Relaxed structures from a DFT study of CH2CCHC adsorbed on Ir(111) precovered with 3.9 C per nm²

They can include metastable forms and reference structures, such as a clean host or a free molecule. Learned potentials proposed many of the starting structures, and made any amorphous part.

A slab (C8H3Ir96), relaxed in rev-vdW-DF2 with the first 64 atoms held:
107
Lattice="10.9144 0 0 -5.4572 9.4522 0 0 0 27.5" pbc="T T F"
Ir 1.364 0.788 6
Ir 4.093 0.788 6
Ir 6.822 0.788 6
Ir 9.55 0.788 6
Ir 0 3.151 6
Ir 2.729 3.151 6
Ir 5.457 3.151 6
Ir 8.186 3.151 6
Ir -1.364 5.514 6
Ir 1.364 5.514 6
Ir 4.093 5.514 6
Ir 6.822 5.514 6
Ir -2.729 7.877 6
Ir 0 7.877 6
Ir 2.729 7.877 6
Ir 5.457 7.877 6
Ir 0 0 8.228
Ir 2.729 0 8.228
Ir 5.457 0 8.228
Ir 8.186 0 8.228
Ir -1.364 2.363 8.228
Ir 1.364 2.363 8.228
Ir 4.093 2.363 8.228
Ir 6.822 2.363 8.228
Ir -2.729 4.726 8.228
Ir 0 4.726 8.228
Ir 2.729 4.726 8.228
Ir 5.457 4.726 8.228
Ir -4.093 7.089 8.228
Ir -1.364 7.089 8.228
Ir 1.364 7.089 8.228
Ir 4.093 7.089 8.228
Ir 0 1.575 10.456
Ir 2.729 1.575 10.456
Ir 5.457 1.575 10.456
Ir 8.186 1.575 10.456
Ir -1.364 3.938 10.456
Ir 1.364 3.938 10.456
Ir 4.093 3.938 10.456
Ir 6.822 3.938 10.456
Ir -2.729 6.301 10.456
Ir 0 6.301 10.456
Ir 2.729 6.301 10.456
Ir 5.457 6.301 10.456
Ir -4.093 8.665 10.456
Ir -1.364 8.665 10.456
Ir 1.364 8.665 10.456
Ir 4.093 8.665 10.456
Ir 1.364 0.788 12.684
Ir 4.093 0.788 12.684
Ir 6.822 0.788 12.684
Ir 9.55 0.788 12.684
Ir 0 3.151 12.684
Ir 2.729 3.151 12.684
Ir 5.457 3.151 12.684
Ir 8.186 3.151 12.684
Ir -1.364 5.514 12.684
Ir 1.364 5.514 12.684
Ir 4.093 5.514 12.684
Ir 6.822 5.514 12.684
Ir -2.729 7.877 12.684
Ir 0 7.877 12.684
Ir 2.729 7.877 12.684
Ir 5.457 7.877 12.684
Ir 5.448 -0.001 14.905
Ir -1.349 2.342 14.911
Ir 1.367 2.373 14.895
Ir 4.097 2.362 14.854
Ir 6.821 2.356 14.925
Ir -2.717 4.718 14.896
Ir 0.003 4.725 14.862
Ir 2.737 4.721 14.909
Ir 5.474 4.72 14.94
Ir -1.348 7.074 14.904
Ir 1.386 7.087 14.923
Ir 4.104 7.082 14.889
Ir 6.81 7.094 14.89
Ir 2.73 9.436 14.876
Ir 5.436 9.431 14.901
Ir -2.713 9.451 14.908
Ir 0.047 1.521 17.062
Ir 5.471 1.538 17.127
Ir -1.373 3.877 17.139
Ir 1.398 3.909 17.133
Ir 4.105 3.958 17.131
Ir -2.678 6.245 17.123
Ir 2.738 6.259 17.141
Ir -4.064 8.717 17.143
Ir 2.678 1.569 17.154
Ir 8.187 1.632 17.152
Ir 6.889 3.908 17.175
Ir 0.04 6.338 17.165
Ir -1.35 8.624 17.238
Ir 1.279 8.65 17.165
Ir 5.545 6.26 17.288
Ir 4.141 8.681 17.256
C 8.073 0.07 18.247
C 4.091 2.362 18.224
C 0.012 4.706 18.227
C 4.036 7.003 18.301
C -2.805 7.921 18.447
C 6.839 5.843 18.853
C -3.003 6.735 19.235
C 6.796 4.44 19.258
H 5.836 4.088 19.65
H 7.656 4.082 19.842
H -2.284 6.426 20.003

A slab (C8H3Ir96), relaxed in rev-vdW-DF2 with the first 64 atoms held:
107
Lattice="10.9144 0 0 -5.4572 9.4522 0 0 0 27.5" pbc="T T F"
Ir 1.364 0.788 6
Ir 4.093 0.788 6
Ir 6.822 0.788 6
Ir 9.55 0.788 6
Ir 0 3.151 6
Ir 2.729 3.151 6
Ir 5.457 3.151 6
Ir 8.186 3.151 6
Ir -1.364 5.514 6
Ir 1.364 5.514 6
Ir 4.093 5.514 6
Ir 6.822 5.514 6
Ir -2.729 7.877 6
Ir 0 7.877 6
Ir 2.729 7.877 6
Ir 5.457 7.877 6
Ir 0 0 8.228
Ir 2.729 0 8.228
Ir 5.457 0 8.228
Ir 8.186 0 8.228
Ir -1.364 2.363 8.228
Ir 1.364 2.363 8.228
Ir 4.093 2.363 8.228
Ir 6.822 2.363 8.228
Ir -2.729 4.726 8.228
Ir 0 4.726 8.228
Ir 2.729 4.726 8.228
Ir 5.457 4.726 8.228
Ir -4.093 7.089 8.228
Ir -1.364 7.089 8.228
Ir 1.364 7.089 8.228
Ir 4.093 7.089 8.228
Ir 0 1.575 10.456
Ir 2.729 1.575 10.456
Ir 5.457 1.575 10.456
Ir 8.186 1.575 10.456
Ir -1.364 3.938 10.456
Ir 1.364 3.938 10.456
Ir 4.093 3.938 10.456
Ir 6.822 3.938 10.456
Ir -2.729 6.301 10.456
Ir 0 6.301 10.456
Ir 2.729 6.301 10.456
Ir 5.457 6.301 10.456
Ir -4.093 8.665 10.456
Ir -1.364 8.665 10.456
Ir 1.364 8.665 10.456
Ir 4.093 8.665 10.456
Ir 1.364 0.788 12.684
Ir 4.093 0.788 12.684
Ir 6.822 0.788 12.684
Ir 9.55 0.788 12.684
Ir 0 3.151 12.684
Ir 2.729 3.151 12.684
Ir 5.457 3.151 12.684
Ir 8.186 3.151 12.684
Ir -1.364 5.514 12.684
Ir 1.364 5.514 12.684
Ir 4.093 5.514 12.684
Ir 6.822 5.514 12.684
Ir -2.729 7.877 12.684
Ir 0 7.877 12.684
Ir 2.729 7.877 12.684
Ir 5.457 7.877 12.684
Ir 0.003 0.002 14.922
Ir 8.201 0.002 14.913
Ir 4.094 2.334 14.897
Ir -1.36 2.373 14.861
Ir 1.365 2.368 14.908
Ir 6.841 2.362 14.914
Ir 0.004 4.706 14.932
Ir 2.734 4.713 14.872
Ir 5.456 4.733 14.914
Ir 8.189 4.715 14.875
Ir -1.361 7.087 14.925
Ir 1.367 7.092 14.908
Ir 4.099 7.095 14.888
Ir 6.827 7.074 14.915
Ir -2.724 9.447 14.867
Ir -0.005 9.45 14.872
Ir 8.184 1.537 17.137
Ir 0.044 1.562 17.125
Ir 2.713 1.601 17.139
Ir 4.148 3.874 17.126
Ir -2.743 6.336 17.134
Ir 0.015 6.294 17.061
Ir 2.679 6.351 17.141
Ir -4.148 8.621 17.14
Ir 1.42 8.646 17.139
Ir 5.501 1.627 17.164
Ir 1.404 3.946 17.2
Ir 6.755 3.925 17.163
Ir 5.421 6.291 17.2
Ir 4.108 8.647 17.173
Ir -1.303 3.972 17.265
Ir -1.349 8.62 17.254
C 2.614 0.034 18.254
C 5.592 0.046 18.277
C 9.571 2.239 18.266
C 8.084 4.794 18.262
C 2.859 4.639 18.413
C 4.209 6.654 18.831
C 3.117 5.791 19.235
C 4.24 8.062 19.241
H 5.198 8.414 19.641
H 3.379 8.413 19.828
H 2.44 6.094 20.042

A slab (C8H3Ir96), relaxed in rev-vdW-DF2 with the first 64 atoms held:
107
Lattice="10.9144 0 0 -5.4572 9.4522 0 0 0 27.5" pbc="T T F"
Ir 1.364 0.788 6
Ir 4.093 0.788 6
Ir 6.822 0.788 6
Ir 9.55 0.788 6
Ir 0 3.151 6
Ir 2.729 3.151 6
Ir 5.457 3.151 6
Ir 8.186 3.151 6
Ir -1.364 5.514 6
Ir 1.364 5.514 6
Ir 4.093 5.514 6
Ir 6.822 5.514 6
Ir -2.729 7.877 6
Ir 0 7.877 6
Ir 2.729 7.877 6
Ir 5.457 7.877 6
Ir 0 0 8.228
Ir 2.729 0 8.228
Ir 5.457 0 8.228
Ir 8.186 0 8.228
Ir -1.364 2.363 8.228
Ir 1.364 2.363 8.228
Ir 4.093 2.363 8.228
Ir 6.822 2.363 8.228
Ir -2.729 4.726 8.228
Ir 0 4.726 8.228
Ir 2.729 4.726 8.228
Ir 5.457 4.726 8.228
Ir -4.093 7.089 8.228
Ir -1.364 7.089 8.228
Ir 1.364 7.089 8.228
Ir 4.093 7.089 8.228
Ir 0 1.575 10.456
Ir 2.729 1.575 10.456
Ir 5.457 1.575 10.456
Ir 8.186 1.575 10.456
Ir -1.364 3.938 10.456
Ir 1.364 3.938 10.456
Ir 4.093 3.938 10.456
Ir 6.822 3.938 10.456
Ir -2.729 6.301 10.456
Ir 0 6.301 10.456
Ir 2.729 6.301 10.456
Ir 5.457 6.301 10.456
Ir -4.093 8.665 10.456
Ir -1.364 8.665 10.456
Ir 1.364 8.665 10.456
Ir 4.093 8.665 10.456
Ir 1.364 0.788 12.684
Ir 4.093 0.788 12.684
Ir 6.822 0.788 12.684
Ir 9.55 0.788 12.684
Ir 0 3.151 12.684
Ir 2.729 3.151 12.684
Ir 5.457 3.151 12.684
Ir 8.186 3.151 12.684
Ir -1.364 5.514 12.684
Ir 1.364 5.514 12.684
Ir 4.093 5.514 12.684
Ir 6.822 5.514 12.684
Ir -2.729 7.877 12.684
Ir 0 7.877 12.684
Ir 2.729 7.877 12.684
Ir 5.457 7.877 12.684
Ir -0.002 0.003 14.863
Ir 2.736 0.008 14.911
Ir 1.356 2.348 14.917
Ir 9.549 2.346 14.873
Ir 4.099 2.355 14.864
Ir 6.814 2.366 14.925
Ir 0.016 4.717 14.897
Ir 2.734 4.729 14.903
Ir 5.46 4.717 14.908
Ir 8.19 4.708 14.9
Ir -1.351 7.081 14.899
Ir 1.373 7.091 14.871
Ir 4.108 7.084 14.918
Ir 6.813 7.094 14.899
Ir -0.009 9.433 14.927
Ir 2.742 9.441 14.922
Ir 1.378 3.931 17.049
Ir 2.712 1.589 17.137
Ir 6.824 3.928 17.14
Ir -1.339 3.983 17.131
Ir 4.096 3.988 17.148
Ir -2.67 6.237 17.126
Ir 0.001 6.251 17.145
Ir 4.089 8.617 17.137
Ir 5.496 1.517 17.16
Ir 0.034 1.6 17.248
Ir 8.119 1.552 17.156
Ir 2.821 6.265 17.174
Ir 5.485 6.266 17.218
Ir -1.37 8.642 17.23
Ir -4.05 8.665 17.189
Ir 1.369 8.702 17.166
C 4.1 2.372 18.228
C 1.393 7.059 18.223
C 9.426 2.448 18.262
C 5.397 9.362 18.288
C -2.752 7.863 18.469
C 6.722 5.858 18.83
C 6.684 4.448 19.224
C -3.059 6.685 19.234
H 5.723 4.088 19.604
H 7.543 4.08 19.804
H -2.381 6.32 20.014

A slab (C8H3Ir96), relaxed in rev-vdW-DF2 with the first 64 atoms held:
107
Lattice="10.9144 0 0 -5.4572 9.4522 0 0 0 27.5" pbc="T T F"
Ir 1.364 0.788 6
Ir 4.093 0.788 6
Ir 6.822 0.788 6
Ir 9.55 0.788 6
Ir 0 3.151 6
Ir 2.729 3.151 6
Ir 5.457 3.151 6
Ir 8.186 3.151 6
Ir -1.364 5.514 6
Ir 1.364 5.514 6
Ir 4.093 5.514 6
Ir 6.822 5.514 6
Ir -2.729 7.877 6
Ir 0 7.877 6
Ir 2.729 7.877 6
Ir 5.457 7.877 6
Ir 0 0 8.228
Ir 2.729 0 8.228
Ir 5.457 0 8.228
Ir 8.186 0 8.228
Ir -1.364 2.363 8.228
Ir 1.364 2.363 8.228
Ir 4.093 2.363 8.228
Ir 6.822 2.363 8.228
Ir -2.729 4.726 8.228
Ir 0 4.726 8.228
Ir 2.729 4.726 8.228
Ir 5.457 4.726 8.228
Ir -4.093 7.089 8.228
Ir -1.364 7.089 8.228
Ir 1.364 7.089 8.228
Ir 4.093 7.089 8.228
Ir 0 1.575 10.456
Ir 2.729 1.575 10.456
Ir 5.457 1.575 10.456
Ir 8.186 1.575 10.456
Ir -1.364 3.938 10.456
Ir 1.364 3.938 10.456
Ir 4.093 3.938 10.456
Ir 6.822 3.938 10.456
Ir -2.729 6.301 10.456
Ir 0 6.301 10.456
Ir 2.729 6.301 10.456
Ir 5.457 6.301 10.456
Ir -4.093 8.665 10.456
Ir -1.364 8.665 10.456
Ir 1.364 8.665 10.456
Ir 4.093 8.665 10.456
Ir 1.364 0.788 12.684
Ir 4.093 0.788 12.684
Ir 6.822 0.788 12.684
Ir 9.55 0.788 12.684
Ir 0 3.151 12.684
Ir 2.729 3.151 12.684
Ir 5.457 3.151 12.684
Ir 8.186 3.151 12.684
Ir -1.364 5.514 12.684
Ir 1.364 5.514 12.684
Ir 4.093 5.514 12.684
Ir 6.822 5.514 12.684
Ir -2.729 7.877 12.684
Ir 0 7.877 12.684
Ir 2.729 7.877 12.684
Ir 5.457 7.877 12.684
Ir -1.351 2.381 14.924
Ir 1.366 2.363 14.874
Ir 4.103 2.363 14.865
Ir 6.84 2.359 14.917
Ir -2.716 4.732 14.879
Ir 0.003 4.716 14.878
Ir 2.725 4.715 14.943
Ir 5.462 4.736 14.904
Ir -4.098 7.101 14.914
Ir -1.357 7.072 14.932
Ir 1.366 7.084 14.911
Ir 4.091 7.092 14.86
Ir -5.445 9.436 14.922
Ir -2.721 9.443 14.905
Ir -0.003 9.446 14.862
Ir 2.718 9.446 14.896
Ir -0.04 1.539 17.134
Ir 2.793 1.552 17.078
Ir 8.217 1.561 17.067
Ir 4.131 3.894 17.076
Ir 2.704 6.27 17.137
Ir 5.479 6.293 17.123
Ir 1.396 8.653 17.136
Ir 4.071 8.726 17.142
Ir 5.465 1.63 17.157
Ir 6.75 3.911 17.161
Ir 0.034 6.315 17.153
Ir -2.773 6.383 17.171
Ir -1.405 8.626 17.175
Ir -1.389 3.909 17.264
Ir 1.449 3.891 17.309
Ir -4.05 8.699 17.255
C 4.093 7.098 18.207
C 0.01 9.448 18.224
C 0.023 4.811 18.313
C 8.041 4.803 18.264
C 1.491 2.179 18.409
C 0.731 1.291 19.227
C -4.313 9.321 19.208
H 0.074 1.667 20.021
H -3.968 7.494 20.253
C -4.236 8.55 20.304
H -4.438 8.971 21.294

A slab (C4Ir96), relaxed in rev-vdW-DF2 with the first 64 atoms held:
100
Lattice="10.9144 0 0 -5.4572 9.4522 0 0 0 27.5" pbc="T T F"
Ir 1.364 0.788 6
Ir 4.093 0.788 6
Ir 6.822 0.788 6
Ir 9.55 0.788 6
Ir 0 3.151 6
Ir 2.729 3.151 6
Ir 5.457 3.151 6
Ir 8.186 3.151 6
Ir -1.364 5.514 6
Ir 1.364 5.514 6
Ir 4.093 5.514 6
Ir 6.822 5.514 6
Ir -2.729 7.877 6
Ir 0 7.877 6
Ir 2.729 7.877 6
Ir 5.457 7.877 6
Ir 0 0 8.228
Ir 2.729 0 8.228
Ir 5.457 0 8.228
Ir 8.186 0 8.228
Ir -1.364 2.363 8.228
Ir 1.364 2.363 8.228
Ir 4.093 2.363 8.228
Ir 6.822 2.363 8.228
Ir -2.729 4.726 8.228
Ir 0 4.726 8.228
Ir 2.729 4.726 8.228
Ir 5.457 4.726 8.228
Ir -4.093 7.089 8.228
Ir -1.364 7.089 8.228
Ir 1.364 7.089 8.228
Ir 4.093 7.089 8.228
Ir 0 1.575 10.456
Ir 2.729 1.575 10.456
Ir 5.457 1.575 10.456
Ir 8.186 1.575 10.456
Ir -1.364 3.938 10.456
Ir 1.364 3.938 10.456
Ir 4.093 3.938 10.456
Ir 6.822 3.938 10.456
Ir -2.729 6.301 10.456
Ir 0 6.301 10.456
Ir 2.729 6.301 10.456
Ir 5.457 6.301 10.456
Ir -4.093 8.665 10.456
Ir -1.364 8.665 10.456
Ir 1.364 8.665 10.456
Ir 4.093 8.665 10.456
Ir 1.364 0.788 12.684
Ir 4.093 0.788 12.684
Ir 6.822 0.788 12.684
Ir 9.55 0.788 12.684
Ir 0 3.151 12.684
Ir 2.729 3.151 12.684
Ir 5.457 3.151 12.684
Ir 8.186 3.151 12.684
Ir -1.364 5.514 12.684
Ir 1.364 5.514 12.684
Ir 4.093 5.514 12.684
Ir 6.822 5.514 12.684
Ir -2.729 7.877 12.684
Ir 0 7.877 12.684
Ir 2.729 7.877 12.684
Ir 5.457 7.877 12.684
Ir 2.744 0.007 14.902
Ir 5.462 0.007 14.904
Ir -1.347 2.352 14.922
Ir 1.37 2.375 14.904
Ir 4.095 2.364 14.862
Ir 6.821 2.358 14.909
Ir -2.714 4.724 14.889
Ir 0.006 4.729 14.868
Ir 2.731 4.722 14.916
Ir 5.454 4.716 14.918
Ir -1.349 7.079 14.897
Ir 1.389 7.087 14.932
Ir 4.091 7.093 14.87
Ir 6.813 7.09 14.892
Ir 2.731 9.443 14.878
Ir 5.443 9.437 14.909
Ir 0.037 1.533 17.071
Ir 5.487 1.552 17.133
Ir 1.383 3.912 17.141
Ir 4.106 3.954 17.145
Ir 6.885 3.963 17.09
Ir -2.751 6.322 17.074
Ir 2.724 6.257 17.148
Ir -1.374 8.606 17.085
Ir -4.051 8.671 17.077
Ir 2.665 1.526 17.166
Ir 8.18 1.648 17.163
Ir -1.415 3.911 17.158
Ir 5.551 6.245 17.152
Ir -0.002 6.363 17.169
Ir 1.288 8.658 17.169
Ir 4.142 8.681 17.254
C 8.092 0.07 18.249
C 4.091 2.334 18.211
C -0.002 4.723 18.217
C 4.135 6.948 18.245
